Calculated properties

- monolayer of WSe2, recoil ejection of Se from the surface, kick 50° from the outward normal at a random open azimuth to the Se atom, which has 3 Se-W bonds to the surface and is outermost, 1.51 nm² cell at 0 K: r2SCAN molecular dynamics (remark: not checked against measurements) outward E$_{kin}$ of Se after escape (estimate for 7.022 eV recoil) 0.25 eV, outward E$_{kin}$ of Se after escape (estimate for 7.884 eV recoil) 1.09 eV, outward E$_{kin}$ of Se after escape (estimate for 13.14 eV recoil) 4.30 eV
- gas-phase dissociative ionization e⁻ + La(OH)(OiPr)2 → La(OH)(OiPr)⁺ + OiPr + 2 e⁻: B2GP-PLYP-D3(BJ)//ωB97X-D3(BJ) (remark: not checked against measurements) E$_{th}$ (thermochemical, 0 K) 9.56 eV